formula; symmetry; system; method; remark; result
cubic rhodium aluminide (RhAl); Pm-3m; Zn solute, chemical potentials bounded by the elemental phases or spontaneous vacancy formation, competing compounds not considered; optB86b-vdW on r2SCAN geometries; the same calculation in r2SCAN missed its lab check; "Q (V_Al mechanism, equilibrium, Rh-rich, from the most stable site) 2.03 eV; Al-rich equilibrium activation enthalpy of diffusion via V_Al, with its most stable site as the zero of energy 3.76 eV"
cubic platinum dialuminide (PtAl2); Fm-3m; Os solute, chemical potentials bounded by the elemental phases or spontaneous vacancy formation, competing compounds not considered; r2SCAN meta-GGA; this method missed its lab check; "Q (V_Al mechanism, equilibrium, Pt-rich, from the most stable site) 2.75 eV; Al-rich equilibrium activation enthalpy of diffusion via V_Al, with its most stable site as the zero of energy 7.54 eV"